compound	space group	system	theory	energy of formation [eV]
GaFeV₂	Ama2	neutral Fe antisite on the vanadium site (Fe_V) (site 1 of 2), 32-atom cell, from the pure elements	DFT (PBEsol)	0.3
HfPd2In	P4/mmm	neutral In-on-Pd antisite, 32-atom cell, from the pure elements	DFT (PBEsol)	1.5